{"compound": "SnAlHf₄N₂", "space_group": "P6̄m2, no. 187", "method": "r²SCAN", "⟨V_Bader⟩(Hf) [Å^3]": 14.4, "⟨V_Bader⟩(Al) [Å^3]": 22.1, "⟨V_Bader⟩(Sn) [Å^3]": 25.3, "⟨V_Bader⟩(N) [Å^3]": 11.9}
{"compound": "KNa4SnSb3", "space_group": "P21/c", "system": "121Sb Mössbauer spectrum", "method": "r2SCAN+rVV10", "average Mössbauer isomer shift (IS) referenced to InSb [mm/s]": 0.37}
{"compound": "Rh₄FeCoS₈", "space_group": "F4̄3m, no. 216", "method": "r²SCAN", "incompressibility [GPa]": 106}
{"compound": "In₂Te₅", "space_group": "I4/m, no. 87", "method": "r2SCAN+rVV10 shifted to the HSE06 gap", "n⊥c (λ = 589 nm)": 5.31, "refractive index nc at 589 nm": 3.79}